{"formula": "ReMoO5", "sg": "Cc, #9", "case": "(100)-plane biaxial strain: +2%, cell clamped out of plane", "xc": "GGA-PBE", "DOS near EF (about ±0.4 eV) [states/eV per atom]": 0.372, "strain energy Es [meV atom⁻¹]": 8.820, "average in-plane stress (tensile positive) [GPa]": 6.280}
{"formula": "Hf3Zr2Se10", "sg": "P-3m1", "xc": "MACE-MPA-0+D3(BJ) (machine-learned potential)", "elastic stiffness c44 [GPa]": 12.03, "Poisson's ratio νH in the Hill approximation": 0.181}
{"formula": "cubic hafnium oxide", "case": "external pressure of 4 GPa", "xc": "GGA-PBE", "remark": "without LO-TO splitting", "ω_max(Γ) [cm-1]": 585, "expt.": "HfO2 (monoclinic, P21/c) at ambient pressure: highest zone-centre phonon 774 cm⁻¹ (highest Raman-active mode, Raman spectroscopy)"}
{"formula": "Fe2PtNi", "sg": "Pmmm, #47", "case": "+1.6% (010) biaxial strain", "xc": "GGA-PBEsol", "DOS near EF (about ±0.2 eV) [states/eV per atom]": 0.661, "⟨vF⟩ [10⁵ m/s]": 3.816, "spin polarization ratio near the Fermi energy [%]": -48.63, "largest local spin magnetic moment μ_spin [Bohr magnetons]": 2.707, "strain energy Es [meV atom⁻¹]": 5.759, "average in-plane stress (tensile positive) [GPa]": 4.421}
{"formula": "PbHgSe2", "sg": "P-6m2, #187", "case": "external pressure of 2 GPa", "xc": "PBE+D3(BJ)", "V/N [Å³ per atom]": 31.8}
{"formula": "FeGeSi", "sg": "Ima2, #46", "case": "[001], [100] shear strain component = +5.4%", "xc": "GGA-PBE", "DOS near EF (about ±0.2 eV) [states/eV per atom]": 0.438, "spin polarization ratio near the Fermi energy [%]": -25.81, "largest local spin magnetic moment μ_spin [Bohr magnetons]": 1.138, "strain energy Es [meV atom⁻¹]": 8.434, "shear stress τ [GPa]": 3.757}
{"formula": "ordered Sn0.25Si0.75O2", "sg": "P3m1, #156", "xc": "r²SCAN", "remark": "doubtful: it includes the strain energy of another functional's geometry", "ΔHf [eV/atom]": -2.55}
{"formula": "2H-silicon carbide", "case": "+0.75% (0001) biaxial strain", "xc": "rSCAN", "lowest zone-center optical phonon frequency (negative if imaginary) [cm-1]": 271.5}